formula & symmetry & case & method & result \\
\hline
Ta$_{10}$Ge$_5$Si & F222, #22 & Zr$_{\mathrm{Ta}}$ (4-fold site), 1 in every 20 substituted & HSE06 & substitution energy -0.27 eV \\
CsOsF$_6$ & R-3m, #166 & - & r²SCAN & onset of strong absorption (10 per μm) 4.765 eV; reflectance at 589 nm 6.199 %; refractive index at 589 nm 1.663; extinction coefficient at 589 nm 0.000; extinction coefficient at 193 nm 0.037 \\
HfPt$_7$ & I4/mmm, #139 & (100) facet, 5.9 Å thick layer & PBEsol & density of states within about 0.2 eV of the Fermi level 1.048 states/eV per atom \\
Ba$_3$Ta$_2$O$_8$ & R-3m, #166 & Zr$_{\mathrm{Ta}}$, 1 in every 4 substituted & HSE06 & computed widest gap near the Fermi level 4.976 eV; computed gap between filled and empty levels 0.098 eV; net spin moment of the cell 1 μB; largest spin moment on one atom 0.264 μB \\